r2SCAN meta-GGA gives H_O in a-InGeO (In:Ge = 5:1) (avg. over sites) (remark: a learned potential made the glass; not checked against measurements; leaves out levels buried in the valence band, so may be too shallow; some of its traps are shallow in r2SCAN, and may ionise in a larger cell) a filled KS defect level referenced to the conduction-band minimum, charge -1 of -0.11 eV.
HISS gives substitutional hydrogen on an oxygen site, H_O, in amorphous indium gallium tin oxide (In:Ga:Sn = 4:1:1) (avg. over sites) (remark: a learned potential made the glass; not checked against measurements; leaves out levels buried in the valence band, so may be too shallow; some of its traps are shallow in r2SCAN, and may ionise in a larger cell) a filled KS defect level referenced to the conduction-band minimum, charge -1 of -1.20 eV.